DFT results

compound & symmetry & case & theory & remark & result \\
\hline
monoclinic hafnium oxide & P2$_{1}$/c, #14 & Mo dopant on a Hf site, charge 0, spin 1, about C1 symmetry, nucleus: O with 2 Hf at 2.04 to 2.11 Å and 1 Mo at 2.05 Å, 2.05 Å from the atom with the most spin & HSE & - & isotropic part of the ¹⁷O hyperfine tensor 1.55 MHz; ¹⁷O dipolar hyperfine coupling T (A∥ = a$_{iso}$ + 2T) -3.30 MHz; nuclear quadrupole coupling constant of ¹⁷O -3.02 MHz; η 0.31; Voronoi atomic spin population ρ 0.076 electrons; N$_{p}$↑ − N$_{p}$↓ in the atom's PAW sphere 0.031 electrons \\
IGZO (InGaZnO$_{4}$) & P2/m, #10 & N dopant on an O site, Ga and Zn ordered in rows, charge +1, spin 1, on the O site with 2 Ga and 2 Zn at a mean 1.99 Å, about Cs symmetry, nucleus: O with 1 Zn at 1.97 Å and 3 In at 2.17 to 2.18 Å, 2.84 Å from the atom with the most spin, mean of 2 alike & r2SCAN on HSE06 geometries & this charge is never the stable one; in a test radical the isotropic part was over 25% off the all-electron value & isotropic part of the ¹⁷O hyperfine tensor -11.3 MHz; ¹⁷O dipolar hyperfine coupling T (A∥ = a$_{iso}$ + 2T) -7.48 MHz \\
alpha-quartz silica & - & Se dopant on an O site, charge -1, spin 1/2, about C1 symmetry, nucleus: O with 2 Si at 1.58 to 1.67 Å, 1.67 Å from the atom with the most spin & PBEsol on HSE06 geometries & this charge is never the stable one & isotropic part of the ¹⁷O hyperfine tensor -27.7 MHz; ¹⁷O dipolar hyperfine coupling T (A∥ = a$_{iso}$ + 2T) -1.41 MHz; nuclear quadrupole coupling constant of ¹⁷O -5.20 MHz; Voronoi atomic spin population ρ 0.014 electrons \\
bixbyite In2O3 & Ia-3 & vacancy of In next to interstitial H, charge -1, spin 1/2, on the In site with 6 O at a mean 2.19 Å, about C1 symmetry, nucleus: O with 1 H at 2.05 Å and 3 In at 2.14 to 2.15 Å, 2.98 Å from the atom with the most spin & HSE & this charge is never the stable one & isotropic part of the ¹⁷O hyperfine tensor -4.49 MHz; ¹⁷O dipolar hyperfine coupling T (A∥ = a$_{iso}$ + 2T) -4.55 MHz; nuclear quadrupole coupling constant of ¹⁷O 2.72 MHz; η 0.16; Voronoi atomic spin population ρ 0.024 electrons; l = 0 projected spin population in the atom's PAW sphere 0.001 electrons \\